First-principles data

Crystal	Case	Method	Remark	Result
N_ad on TiSi(210) (mixed Si/Ti termination)	axes b < c < a, the most weakly bound atom of an adsorbed layer of 10.3 N atoms/nm² (10 per cell), with the others left on the surface, most stable site	rev-vdW-DF2	the layer reconstructs the surface, and other reconstructions may be lower; metastable, as a structure with one of the layer's atoms under the surface lies lower	N z-coordinate relative to the top atoms of the clean slab (positive towards vacuum) 0.27 Å; nearest N–Si separation 1.79 Å; nearest N–Ti separation 1.99 Å; distance between N and its nearest N neighbour in the adsorbed layer 2.64 Å; net Bader charge of N -1.92 e
interstitial N in the subsurface of Si-terminated TaSi2(10-12)	N coverage 9.8 atoms/nm² (10 per cell), most weakly bound atom at its most stable site 2.15–4.3 Å below the surface, the rest staying adsorbed	rev-vdW-DF2	the layer reconstructs the surface, and other reconstructions may be lower	N z-coordinate relative to the top atoms of the clean slab (positive towards vacuum) -2.35 Å; nearest N–Si separation 1.76 Å; nearest N–Ta separation 2.01 Å; distance between N and its nearest N neighbour in the adsorbed layer 2.84 Å; net Bader charge of N -1.90 e